First-principles data

Within GGA-PBEsol, SnRhIr (Pnma, No. 62) is found to have a ΔE_f of -0.17 eV per atom. Ag6PtNi3Y6 (P-6, No. 174) was studied in GGA-PBEsol, where its ΔE_f equals -0.45 eV per atom. Within GGA-PBEsol, Cu3Pt6W2Mo (Cmmm, No. 65) is found to have a ΔE_f of -0.29 eV per atom. SnRhIrLaP (P4/nmm, No. 129) was studied in GGA-PBEsol, where its ΔE_f equals -0.94 eV per atom. CdRb2FCl3 (Immm, No. 71) was studied in r²SCAN, where its ΔE_f equals -2.13 eV per atom. Cu2TeCl6 (R-3, No. 148) was studied in rev-vdW-DF2, where its ΔE_f equals -0.65 eV per atom. Ba4ZnAg3Pb4 (Imm2) was studied in SevenNet-l3i5 (machine-learned potential), where its ΔE_f equals -0.44 eV per atom. Zn4Ag3LiPd4Ba4 (R3m, No. 160) was studied in LDA (remark: doubtful: it includes the strain energy of another functional's geometry), where its ΔE_f equals -0.37 eV per atom. Cr2Tl4F2ICl5 (C2/m, No. 12) was studied in GGA-PBEsol, where its ΔE_f equals -1.16 eV per atom. Within r²SCAN+rVV10, Cu3AuPd2 (P4/mmm, No. 123) is found to have a ΔE_f of -0.13 eV per atom. Sc4GeS3 (I4/mmm, No. 139) was studied in HSE (remark: doubtful: it includes the strain energy of another functional's geometry), where its ΔE_f equals -1.81 eV per atom. AlLa5Mg4 (P4/mmm, No. 123) was studied in GGA-PBEsol, where its ΔE_f equals -0.14 eV per atom. Within r²SCAN, HfMnSb2 (P-3m1, No. 164) (remark: doubtful: it includes the strain energy of another functional's geometry) is found to have a ΔE_f of -0.39 eV per atom. Within r²SCAN-L, Yb2PdIr3 (R-3m) is found to have a ΔE_f of -0.75 eV per atom. Within WC, ordered CsZn3.5Cd0.5PAs2 (Fmm2, No. 42) (remark: doubtful: it includes the strain energy of another functional's geometry) is found to have a ΔE_f of -0.26 eV per atom. Au2BaGeTe4 (I222, No. 23) was studied in optPBE-vdW (remark: doubtful: it includes the strain energy of another functional's geometry), where its ΔE_f equals -0.51 eV per atom. Within SevenNet-l3i5 (machine-learned potential), AlYO3 (Pmc2_1, No. 26) is found to have a ΔE_f of -3.25 eV per atom. When AlYO3 (perovskite, Pnma) is measured, the formation enthalpy is -1813.4 kJ/mol (298 K). Al3RuNb2 (P6_3/mmc, No. 194) was studied in r²SCAN+SOC (remark: doubtful: it includes the strain energy of another functional's geometry), where its ΔE_f equals -0.54 eV per atom. Within LDA, Re2TiS3Se3 (Cm, No. 8) is found to have a ΔE_f of -0.81 eV per atom. Within HSE, BaZnS2 (P42/m) is found to have a ΔE_f of -1.52 eV per atom. Within PET-OMat-S+D3(BJ) (machine-learned potential), LiCN (Pnma) is found to have a ΔE_f of -0.33 eV per atom. Measurements on it find a formation enthalpy of -121 kJ/mol. Within rMS-RPBEl, MgZn7SSe7 (Cm) (remark: doubtful: it includes the strain energy of another functional's geometry) is found to have a ΔE_f of -0.70 eV per atom. Within GGA-PBEsol, MnWTa2 (Pmma, No. 51) is found to have a ΔE_f of -0.14 eV per atom. Within GGA-PBEsol, Ni4ZrSc2Si4 (Immm, No. 71) is found to have a ΔE_f of -0.94 eV per atom. Hf7TiSn4 (C2/m) was studied in GGA-PBEsol, where its ΔE_f equals -0.34 eV per atom. Within PBEsol+D3(BJ), ordered Cs0.5K0.25Rb0.25Mg0.5Cd0.5Sb (Fmm2, No. 42) is found to have a ΔE_f of -0.51 eV per atom. Within BLYP, Zn8Au3 (C2/m, No. 12) (remark: doubtful: it includes the strain energy of another functional's geometry) is found to have a ΔE_f of -0.09 eV per atom. ZnCaSiGeN4 (I-4, No. 82) was studied in RPA@r²SCAN (remark: doubtful: it includes the strain energy of another functional's geometry), where its ΔE_f equals -0.73 eV per atom. Within MACE-MPA-0 (machine-learned potential), InGaSbBi (I212121) is found to have a ΔE_f of -0.05 eV per atom. Within HSE, Cu7PdPt4 (P-3m1, No. 164) is found to have a ΔE_f of -0.18 eV per atom. CuIr2Sc3 (Cmmm, No. 65) was studied in r²SCAN, where its ΔE_f equals -0.87 eV per atom. Within r²SCAN+SOC, PdAsS (P213) (remark: doubtful: it includes the strain energy of another functional's geometry) is found to have a ΔE_f of -0.43 eV per atom.